formula & space group & system & theory & remark & result & expt. \\
\hline
Cu$_2$CoI$_4$ & Fmm2 & - & LDA & - & maximum spin magnetic moment on a single atom 2.123 μB & - \\
ordered Sc$_{0.5}$In$_{0.25}$Ga$_{0.25}$N & Imm2 & - & r2SCAN & - & E − E(Amm2 ordering) -12.76 meV atom⁻¹ & - \\
CdGe$_2$ & R$\bar{3}$m & - & PET-OMat-S (machine-learned potential) & - & bulk elastic modulus 44 GPa & - \\
Sr$_2$Pd$_4$ZnGe$_3$ & P$\bar{4}$m2 & - & r2SCAN & - & bulk elastic modulus 92 GPa & - \\
Co$_2$FeAl & Fm$\bar{3}$m & +2.4% (110) biaxial strain, out-of-plane dimension fixed & PBEsol & - & orbital moment of the most magnetic element 0.052 μB; strain energy 18.32 meV atom⁻¹; half-trace of the in-plane stress tensor (compression negative) 10.60 GPa & - \\
KAgGaBO$_4$ & I$\bar{4}$ & - & r2SCAN & - & density 5.036 g/cm³; average nearest-neighbour interatomic distance 1.798 Å; unit-cell parameter a 5.037 Å; length of lattice vector c 7.576 Å; average K-site bond length (4 nearest neighbors) 2.517 Å & - \\
Pb$_3$Se$_4$ & C2/m & - & TASK & - & density of states within about 0.2 eV of the Fermi energy 0.501 states/eV per atom & - \\
Ag$_2$HgSiS$_2$Se$_2$ & Fmm2 & - & TASK & - & computed E$_g$^dir 1.135 eV & - \\
Aurivillius-phase barium bismuth tantalate & I4/mmm & - & HSE06 & - & computed E$_g$^dir 3.887 eV; median optical excitation energy 7.967 eV & - \\
indium(II) sulfide (InS) & Pnnm & uniaxial [100] strain of +3% & HSE06 & - & electron effective mass 0.57 m_e & unstrained InS (orthorhombic, Pnnm): electron mass = 0.4 m_e \\
Rb$_3$CoH$_6$ & Fm$\bar{3}$m & - & HSE06 & - & computed E$_{gap}$ 4.5 eV & - \\
Sr$_2$GeO$_2$Se$_2$ & C2/m & - & r2SCAN & - & formation energy from the elements -2.0 eV atom⁻¹ & - \\
Ti$_3$CoIr$_2$Si$_3$ & P3m1 & - & MACE-MPA-0 (machine-learned potential) & - & formation energy from the elements -0.4 eV atom⁻¹ & - \\
MnRhCoAl & F$\bar{4}$3m & - & PBEsol+SOC & - & density of states within about 0.4 eV of the Fermi energy 0.621 states/eV per atom; maximum spin magnetic moment on a single atom 2.975 μB; largest absolute orbital contribution to an atom's magnetic moment 0.026 μB & - \\
NbMo$_3$Se$_7$Te & P3m1 & (0001) in-plane biaxial strain of +1% & r2SCAN+D3(BJ) & - & unit-cell parameter a 3.404 Å; length of lattice vector c 25.95 Å; density 6.766 g/cm³; average nearest-neighbour interatomic distance 2.568 Å; shortest Te–neighbor distance in the first coordination shell 2.709 Å; d$_{max}$ from Te to its first coordination shell 2.709 Å & - \\
CaInSn & P63/mmc & at 1.5 GPa & PBEsol+D3(BJ)+SOC & - & computed E$_{gap}$ 0.0 eV & - \\
ordered In$_{0.25}$Al$_{0.75}$P$_{0.75}$As$_{0.25}$ & P3m1 & - & PBEsol & - & stiffness matrix element C33 155.9 GPa; stiffness matrix element C44 31.48 GPa; VRH Poisson's ratio 0.285; Vickers hardness H$_V$ from an empirical formula 5.854 GPa; longitudinal wave speed c$_L$ in a polycrystal 6.166 km/s; shear sound speed (polycrystalline) 3.379 km/s & - \\
Ga$_4$AlN$_2$Sb$_3$ & R3m & - & LDA & - & density of states within about 0.2 eV of the Fermi energy 0.184 states/eV per atom & - \\
As$_2$S$_2$Te & R3m & - & HSE06+D3(BJ) & - & computed E$_g$^dir 1.177 eV & - \\
MgPd5AlGa & I4mm & - & PET-OMat-S (machine-learned potential) & - & bulk elastic modulus 131 GPa & - \\
Ba$_3$Ga$_2$Ge$_2$ & Immm & using the Ba$_3$Al$_2$Ge$_2$ cell parameters & PBEsol & - & density of states within about 0.2 eV of the Fermi energy 0.443 states/eV per atom; G$_H$ 21.95 GPa; Young's modulus (Voigt–Reuss–Hill average) 53.64 GPa; VRH Poisson's ratio 0.222; longitudinal wave speed c$_L$ in a polycrystal 3.379 km/s; shear sound speed (polycrystalline) 2.021 km/s & - \\
ScTiCu$_4$In$_2$ & I4mm & - & r2SCAN & - & formation energy from the elements -0.1 eV atom⁻¹ & - \\
indium orthovanadate (InVO$_4$) & I4$_1$/a & - & r2SCAN & - & electron effective mass 1.15 m_e & - \\
BeHg$_3$S$_4$ & P$\bar{4}$3m & external pressure of 2 GPa & HSE06+BSE & - & median optical excitation energy 4.680 eV & - \\
KYV$_2$O$_7$ & P4/mmm & - & PBE+U & - & cell volume per atom 13 A^3/atom & - \\
C$_7$H$_5$BrSe$_2$ & P2$_1$ & - & rVV10 & - & cell volume per atom 14 A^3/atom & - \\
CoIn4Cu5 & P3m1 & - & PBEsol & - & cell volume per atom 16 A^3/atom & - \\
Nb$_4$Mo$_3$Ni$_2$ & P$\bar{3}$m1 & -2.25% strain along the [1$\bar{1}$00] axis, no transverse cell relaxation & HISS & - & computed E$_{gap}$ 0.0 eV & - \\
AsN$_2$F$_5$ & Immm & - & rev-vdW-DF2 & doubtful & harmonic average of the effective mass of holes over crystal directions 4.742 m_e & - \\
Hf$_3$PdCoCuAl$_3$ & P$\bar{6}$ & - & r2SCAN & - & unit-cell parameter a 7.051 Å; length of lattice vector c 3.365 Å; density 9.689 g/cm³; average nearest-neighbour interatomic distance 2.556 Å & - \\
Y3GaSe4S2 & P1 & +2.4% biaxial strain in the (001) plane & r2SCAN & - & strain energy 8.690 meV atom⁻¹; half-trace of the in-plane stress tensor (compression negative) 2.298 GPa & - \\
Sr$_3$Ca$_3$HfO$_8$ & C2/m & uniaxial [001] strain of +2% & HSE06 & - & computed E$_g$^dir 5.437 eV; strain energy 2.789 meV atom⁻¹; σ$_{uniaxial}$ (tensile > 0) 2.916 GPa & - \\